Computed values

Compound	Case	Theory	Remark	Core-level Br 3d5/2 binding energy (from the Fermi level, calibrated to one measured line) [eV]
bare Cu(111)	Br atom (bonded to Hf, and to Cu of the surface; one of 2 alike) of intact adsorbed HfBr4, coverage 1.14 per nm²	r2SCAN ΔSCF on r2SCAN+rVV10 geometries	its lab check passed, but had no case like this	68.99